crystal; symmetry; system; functional; result
Co2Re2YBa2Si4; I-4m2; -; r2SCAN meta-GGA; V/N 23 Å³/atom
Co2SbTe2Se; P21/c; (100) surface, slab: large; RPBE; E_ads(Cl) from RPBE -0.33 eV
full-Heusler TiFe2Si; -; gap: G0W0, wavelength: 589, thickness: 500; an independent-particle absorption spectrum (r2SCAN, shifted to G0W0's gap); "computed optical absorption edge minus bandgap 0.06 eV; n(589 nm) 5.93; birefringence at 589 nm 0.000"
IrLaO3; Pnma; -; HSE06 hybrid DFT; enthalpy of formation -2.1 eV atom⁻¹